DFT results

ScPtIn$_{2}$ in Cmcm was studied in r²SCAN, where its scandium 3d density of states at the Fermi energy per eV per scandium atom equals 0.79, its platinum 5d density of states at the Fermi energy per eV per platinum atom equals 0.15, its indium 5s density of states at the Fermi energy per eV per indium atom equals 0.026 and its indium 5p density of states at the Fermi energy per eV per indium atom equals 0.26.